When electrons in zinc-blende GaSb (F-43m) is calculated with HSE06 + spin-orbit coupling, the Seebeck coefficient at 900 K and a carrier concentration of 1e+18 cm⁻³ is -498 μV/K, the Seebeck coefficient at 900 K and a carrier concentration of 1e+19 cm⁻³ is -359 μV/K and the Seebeck coefficient at 900 K and a carrier concentration of 1e+20 cm⁻³ is -195 μV/K.
When p-type carriers in O3-NaScO2 is calculated with HSE06 + spin-orbit coupling, the Seebeck coefficient at 900 K and a carrier concentration of 1e+18 cm⁻³ is 856 μV/K, the Seebeck coefficient at 900 K and a carrier concentration of 1e+19 cm⁻³ is 657 μV/K, the Seebeck coefficient at 900 K and a carrier concentration of 1e+20 cm⁻³ is 460 μV/K and the Seebeck coefficient at 900 K and a carrier concentration of 1e+21 cm⁻³ is 265 μV/K.
When p-type carriers in B2CS (I-42d, tetragonal) is calculated with HSE06 + spin-orbit coupling, the Seebeck coefficient at 900 K and a carrier concentration of 1e+18 cm⁻³ is 630 μV/K, the Seebeck coefficient at 900 K and a carrier concentration of 1e+19 cm⁻³ is 432 μV/K, the Seebeck coefficient at 900 K and a carrier concentration of 1e+20 cm⁻³ is 243 μV/K and the Seebeck coefficient at 900 K and a carrier concentration of 1e+21 cm⁻³ is 102 μV/K.
We ran r2SCAN + spin-orbit coupling on p-type carriers in Sr5(AsO4)3F apatite (remark: The holes are so heavy that they may hop rather than move in bands, which the calculation assumes) and found that its Seebeck coefficient at 900 K and a carrier concentration of 1e+18 cm⁻³ is 848 μV/K, its Seebeck coefficient at 900 K and a carrier concentration of 1e+19 cm⁻³ is 649 μV/K, its Seebeck coefficient at 900 K and a carrier concentration of 1e+20 cm⁻³ is 451 μV/K and its Seebeck coefficient at 900 K and a carrier concentration of 1e+21 cm⁻³ is 253 μV/K.
We ran r2SCAN + spin-orbit coupling on p-type carriers in zeta-V2O5 (remark: The holes are so heavy that they may hop rather than move in bands, which the calculation assumes) and found that its Seebeck coefficient at 900 K and a carrier concentration of 1e+18 cm⁻³ is 782 μV/K, its Seebeck coefficient at 900 K and a carrier concentration of 1e+19 cm⁻³ is 585 μV/K, its Seebeck coefficient at 900 K and a carrier concentration of 1e+20 cm⁻³ is 386 μV/K and its Seebeck coefficient at 900 K and a carrier concentration of 1e+21 cm⁻³ is 187 μV/K.
When holes in AgNO3 (Pbca) is calculated with r2SCAN + spin-orbit coupling, the Seebeck coefficient at 900 K and a carrier concentration of 1e+18 cm⁻³ is 760 μV/K, the Seebeck coefficient at 900 K and a carrier concentration of 1e+19 cm⁻³ is 562 μV/K, the Seebeck coefficient at 900 K and a carrier concentration of 1e+20 cm⁻³ is 364 μV/K and the Seebeck coefficient at 900 K and a carrier concentration of 1e+21 cm⁻³ is 174 μV/K.
We ran r2SCAN + spin-orbit coupling on holes in Ba2Zn2Sb2O (P63/mmc) (remark: The undoped crystal's own electrons and holes change the coefficient by 10 μV/K or more up to 10¹⁹ per cm³ at 900 K, and the second set's often at heavier doping and lower temperature too. Those values hang on the gap, and on giving electrons and holes the same relaxation time. r2SCAN usually makes a gap too narrow. HSE06 gives these bands a gap of 0.85 eV) and found that its Seebeck coefficient at 900 K and a carrier concentration of 1e+18 cm⁻³ is 147 μV/K, its Seebeck coefficient at 900 K and a carrier concentration of 1e+19 cm⁻³ is 308 μV/K and its Seebeck coefficient at 900 K and a carrier concentration of 1e+20 cm⁻³ is 161 μV/K.
When conduction electrons in Ba4BiAsO (I4mm, tetragonal) is calculated with HSE06 + spin-orbit coupling, the Seebeck coefficient at 900 K and a carrier concentration of 1e+18 cm⁻³ is -388 μV/K, the Seebeck coefficient at 900 K and a carrier concentration of 1e+19 cm⁻³ is -306 μV/K and the Seebeck coefficient at 900 K and a carrier concentration of 1e+20 cm⁻³ is -142 μV/K.
We ran HSE06 + spin-orbit coupling on conduction electrons in BaCaGeO4 (P2_1/m, monoclinic) and found that its Seebeck coefficient at 900 K and a carrier concentration of 1e+18 cm⁻³ is -535 μV/K, its Seebeck coefficient at 900 K and a carrier concentration of 1e+19 cm⁻³ is -339 μV/K and its Seebeck coefficient at 900 K and a carrier concentration of 1e+20 cm⁻³ is -157 μV/K.
We ran HSE06 + spin-orbit coupling on conduction electrons in AgP3O8 (C2/m, monoclinic) and found that its Seebeck coefficient at 900 K and a carrier concentration of 1e+18 cm⁻³ is -562 μV/K, its Seebeck coefficient at 900 K and a carrier concentration of 1e+19 cm⁻³ is -365 μV/K and its Seebeck coefficient at 900 K and a carrier concentration of 1e+20 cm⁻³ is -179 μV/K.
When holes in Al2WO6 (P42/mnm) is calculated with r2SCAN + spin-orbit coupling, the Seebeck coefficient at 900 K and a carrier concentration of 1e+18 cm⁻³ is 702 μV/K, the Seebeck coefficient at 900 K and a carrier concentration of 1e+19 cm⁻³ is 504 μV/K, the Seebeck coefficient at 900 K and a carrier concentration of 1e+20 cm⁻³ is 308 μV/K and the Seebeck coefficient at 900 K and a carrier concentration of 1e+21 cm⁻³ is 131 μV/K.
We ran r2SCAN + spin-orbit coupling on p-type carriers in Sr5Ge2N6 (C2/c, monoclinic) and found that its Seebeck coefficient at 900 K and a carrier concentration of 1e+18 cm⁻³ is 736 μV/K, its Seebeck coefficient at 900 K and a carrier concentration of 1e+19 cm⁻³ is 538 μV/K, its Seebeck coefficient at 900 K and a carrier concentration of 1e+20 cm⁻³ is 340 μV/K and its Seebeck coefficient at 900 K and a carrier concentration of 1e+21 cm⁻³ is 150 μV/K.
We ran HSE06 + spin-orbit coupling on conduction electrons in SrP3 (C2/m, monoclinic) and found that its Seebeck coefficient at 900 K and a carrier concentration of 1e+18 cm⁻³ is -64 μV/K, its Seebeck coefficient at 900 K and a carrier concentration of 1e+19 cm⁻³ is -208 μV/K and its Seebeck coefficient at 900 K and a carrier concentration of 1e+20 cm⁻³ is -144 μV/K.
When holes in Sr3B2S6 (C2/c) is calculated with r2SCAN + spin-orbit coupling, the Seebeck coefficient at 900 K and a carrier concentration of 1e+18 cm⁻³ is 734 μV/K, the Seebeck coefficient at 900 K and a carrier concentration of 1e+19 cm⁻³ is 535 μV/K, the Seebeck coefficient at 900 K and a carrier concentration of 1e+20 cm⁻³ is 337 μV/K and the Seebeck coefficient at 900 K and a carrier concentration of 1e+21 cm⁻³ is 141 μV/K.
We ran HSE06 + spin-orbit coupling on p-type carriers in LaInOSe2 (P4/nmm, tetragonal) and found that its Seebeck coefficient at 900 K and a carrier concentration of 1e+18 cm⁻³ is 657 μV/K, its Seebeck coefficient at 900 K and a carrier concentration of 1e+19 cm⁻³ is 460 μV/K, its Seebeck coefficient at 900 K and a carrier concentration of 1e+20 cm⁻³ is 273 μV/K and its Seebeck coefficient at 900 K and a carrier concentration of 1e+21 cm⁻³ is 134 μV/K.
We ran r2SCAN + spin-orbit coupling on holes in Ti(CO3)2 (P21/c) and found that its Seebeck coefficient at 900 K and a carrier concentration of 1e+18 cm⁻³ is 830 μV/K, its Seebeck coefficient at 900 K and a carrier concentration of 1e+19 cm⁻³ is 631 μV/K, its Seebeck coefficient at 900 K and a carrier concentration of 1e+20 cm⁻³ is 433 μV/K and its Seebeck coefficient at 900 K and a carrier concentration of 1e+21 cm⁻³ is 237 μV/K.
We ran r2SCAN + spin-orbit coupling on conduction electrons in Y2VO4(PO4) (I-4m2, tetragonal) and found that its Seebeck coefficient at 900 K and a carrier concentration of 1e+18 cm⁻³ is -725 μV/K, its Seebeck coefficient at 900 K and a carrier concentration of 1e+19 cm⁻³ is -527 μV/K, its Seebeck coefficient at 900 K and a carrier concentration of 1e+20 cm⁻³ is -330 μV/K and its Seebeck coefficient at 900 K and a carrier concentration of 1e+21 cm⁻³ is -146 μV/K.
We ran r2SCAN + spin-orbit coupling on conduction electrons in ZnSiAsP (Cc, monoclinic) and found that its Seebeck coefficient at 900 K and a carrier concentration of 1e+18 cm⁻³ is -641 μV/K, its Seebeck coefficient at 900 K and a carrier concentration of 1e+19 cm⁻³ is -444 μV/K, its Seebeck coefficient at 900 K and a carrier concentration of 1e+20 cm⁻³ is -255 μV/K and its Seebeck coefficient at 900 K and a carrier concentration of 1e+21 cm⁻³ is -107 μV/K.
When p-type carriers in Cu3VTeS3 (R3m, rhombohedral) is calculated with HSE06 + spin-orbit coupling, the Seebeck coefficient at 900 K and a carrier concentration of 1e+18 cm⁻³ is 618 μV/K, the Seebeck coefficient at 900 K and a carrier concentration of 1e+19 cm⁻³ is 422 μV/K, the Seebeck coefficient at 900 K and a carrier concentration of 1e+20 cm⁻³ is 243 μV/K and the Seebeck coefficient at 900 K and a carrier concentration of 1e+21 cm⁻³ is 120 μV/K.
When p-type carriers in CdZrF6 (Fm-3m, cubic) is calculated with r2SCAN + spin-orbit coupling, the Seebeck coefficient at 900 K and a carrier concentration of 1e+18 cm⁻³ is 834 μV/K, the Seebeck coefficient at 900 K and a carrier concentration of 1e+19 cm⁻³ is 635 μV/K, the Seebeck coefficient at 900 K and a carrier concentration of 1e+20 cm⁻³ is 437 μV/K and the Seebeck coefficient at 900 K and a carrier concentration of 1e+21 cm⁻³ is 237 μV/K.
When conduction electrons in SrB6 (Pm-3m, cubic) is calculated with HSE06 + spin-orbit coupling, the Seebeck coefficient at 900 K and a carrier concentration of 1e+18 cm⁻³ is -47 μV/K, the Seebeck coefficient at 900 K and a carrier concentration of 1e+19 cm⁻³ is -215 μV/K and the Seebeck coefficient at 900 K and a carrier concentration of 1e+20 cm⁻³ is -177 μV/K.
We ran HSE06 + spin-orbit coupling on conduction electrons in kravtsovite (PdAg2S) and found that its Seebeck coefficient at 900 K and a carrier concentration of 1e+18 cm⁻³ is 0 μV/K, its Seebeck coefficient at 900 K and a carrier concentration of 1e+19 cm⁻³ is 0 μV/K, its Seebeck coefficient at 900 K and a carrier concentration of 1e+20 cm⁻³ is -2 μV/K and its Seebeck coefficient at 900 K and a carrier concentration of 1e+21 cm⁻³ is -27 μV/K.
We ran HSE06 + spin-orbit coupling on conduction electrons in Sr6YSc(BO3)6 (R-3, rhombohedral) and found that its Seebeck coefficient at 900 K and a carrier concentration of 1e+18 cm⁻³ is -746 μV/K, its Seebeck coefficient at 900 K and a carrier concentration of 1e+19 cm⁻³ is -548 μV/K, its Seebeck coefficient at 900 K and a carrier concentration of 1e+20 cm⁻³ is -352 μV/K and its Seebeck coefficient at 900 K and a carrier concentration of 1e+21 cm⁻³ is -166 μV/K.
We ran r2SCAN + spin-orbit coupling on p-type carriers in Rb3Nb(O2)4 (I-42m, tetragonal) (remark: The holes are so heavy that they may hop rather than move in bands, which the calculation assumes) and found that its Seebeck coefficient at 900 K and a carrier concentration of 1e+18 cm⁻³ is 829 μV/K, its Seebeck coefficient at 900 K and a carrier concentration of 1e+19 cm⁻³ is 630 μV/K, its Seebeck coefficient at 900 K and a carrier concentration of 1e+20 cm⁻³ is 432 μV/K and its Seebeck coefficient at 900 K and a carrier concentration of 1e+21 cm⁻³ is 232 μV/K.
We ran r2SCAN + spin-orbit coupling on electrons in Ba3SnP3 (P21/c) (remark: The undoped crystal's own electrons and holes change the coefficient by 10 μV/K or more up to 10¹⁸ per cm³ at 900 K, and the second set's often at heavier doping and lower temperature too. Those values hang on the gap, and on giving electrons and holes the same relaxation time. r2SCAN usually makes a gap too narrow. HSE06 gives these bands a gap of 1.37 eV) and found that its Seebeck coefficient at 900 K and a carrier concentration of 1e+18 cm⁻³ is -437 μV/K, its Seebeck coefficient at 900 K and a carrier concentration of 1e+19 cm⁻³ is -493 μV/K, its Seebeck coefficient at 900 K and a carrier concentration of 1e+20 cm⁻³ is -301 μV/K and its Seebeck coefficient at 900 K and a carrier concentration of 1e+21 cm⁻³ is -124 μV/K.
When conduction electrons in Hg2SeS (I-42d, tetragonal) is calculated with HSE06 + spin-orbit coupling, the Seebeck coefficient at 900 K and a carrier concentration of 1e+18 cm⁻³ is -65 μV/K and the Seebeck coefficient at 900 K and a carrier concentration of 1e+19 cm⁻³ is -88 μV/K.
We ran r2SCAN + spin-orbit coupling on conduction electrons in TbN (Fm-3m, cubic) (remark: The undoped crystal's own electrons and holes change the coefficient by 10 μV/K or more up to 10¹⁹ per cm³ at 600 K and up to 10¹⁹ at 900 K, and the second set's often at heavier doping and lower temperature too. Those values hang on the gap, and on giving electrons and holes the same relaxation time. r2SCAN usually makes a gap too narrow. In the DFT code and without spin-orbit coupling, HSE06 gives these bands a gap of 0.79 eV) and found that its Seebeck coefficient at 900 K and a carrier concentration of 1e+18 cm⁻³ is -128 μV/K, its Seebeck coefficient at 900 K and a carrier concentration of 1e+19 cm⁻³ is -193 μV/K and its Seebeck coefficient at 900 K and a carrier concentration of 1e+20 cm⁻³ is -175 μV/K.
When conduction electrons in YZnGe (P6_3/mmc, hexagonal) is calculated with r2SCAN + spin-orbit coupling (remark: The undoped crystal's own electrons and holes change the coefficient by 10 μV/K or more up to 10²¹ per cm³ at 300 K, up to 10²¹ at 600 K and up to 10²¹ at 900 K, and the second set's often at heavier doping and lower temperature too. Those values hang on the overlap, and on giving electrons and holes the same relaxation time. r2SCAN can close a real gap. HSE06 gives these bands no gap), the Seebeck coefficient at 900 K and a carrier concentration of 1e+18 cm⁻³ is -17 μV/K, the Seebeck coefficient at 900 K and a carrier concentration of 1e+19 cm⁻³ is -17 μV/K, the Seebeck coefficient at 900 K and a carrier concentration of 1e+20 cm⁻³ is -17 μV/K and the Seebeck coefficient at 900 K and a carrier concentration of 1e+21 cm⁻³ is -15 μV/K.
We ran r2SCAN + spin-orbit coupling on conduction electrons in Sr2MgP2 (Cmc2_1, orthorhombic) and found that its Seebeck coefficient at 900 K and a carrier concentration of 1e+18 cm⁻³ is -577 μV/K, its Seebeck coefficient at 900 K and a carrier concentration of 1e+19 cm⁻³ is -381 μV/K, its Seebeck coefficient at 900 K and a carrier concentration of 1e+20 cm⁻³ is -204 μV/K and its Seebeck coefficient at 900 K and a carrier concentration of 1e+21 cm⁻³ is -96 μV/K.
When p-type carriers in Mg2SeS (P-4m2, tetragonal) is calculated with HSE06 + spin-orbit coupling, the Seebeck coefficient at 900 K and a carrier concentration of 1e+18 cm⁻³ is 814 μV/K, the Seebeck coefficient at 900 K and a carrier concentration of 1e+19 cm⁻³ is 615 μV/K, the Seebeck coefficient at 900 K and a carrier concentration of 1e+20 cm⁻³ is 418 μV/K and the Seebeck coefficient at 900 K and a carrier concentration of 1e+21 cm⁻³ is 226 μV/K.
When conduction electrons in CaBe2P2 (P-3m1, trigonal) is calculated with r2SCAN + spin-orbit coupling (remark: The undoped crystal's own electrons and holes change the coefficient by 10 μV/K or more up to 10¹⁸ per cm³ at 900 K, and the second set's often at heavier doping and lower temperature too. Those values hang on the gap, and on giving electrons and holes the same relaxation time. r2SCAN usually makes a gap too narrow. HSE06 gives these bands a gap of 1.36 eV), the Seebeck coefficient at 900 K and a carrier concentration of 1e+18 cm⁻³ is -586 μV/K, the Seebeck coefficient at 900 K and a carrier concentration of 1e+19 cm⁻³ is -523 μV/K, the Seebeck coefficient at 900 K and a carrier concentration of 1e+20 cm⁻³ is -327 μV/K and the Seebeck coefficient at 900 K and a carrier concentration of 1e+21 cm⁻³ is -135 μV/K.
We ran r2SCAN + spin-orbit coupling on p-type carriers in Ag2ZnO4 (I4_1/a, tetragonal) (remark: The undoped crystal's own electrons and holes change the coefficient by 10 μV/K or more up to 10¹⁹ per cm³ at 900 K, and the second set's often at heavier doping and lower temperature too. Those values, of which some even have their sign reversed, hang on the gap, and on giving electrons and holes the same relaxation time. r2SCAN usually makes a gap too narrow. HSE06 gives these bands a gap of 2.18 eV) and found that its Seebeck coefficient at 900 K and a carrier concentration of 1e+18 cm⁻³ is -1 μV/K, its Seebeck coefficient at 900 K and a carrier concentration of 1e+19 cm⁻³ is 484 μV/K, its Seebeck coefficient at 900 K and a carrier concentration of 1e+20 cm⁻³ is 428 μV/K and its Seebeck coefficient at 900 K and a carrier concentration of 1e+21 cm⁻³ is 231 μV/K.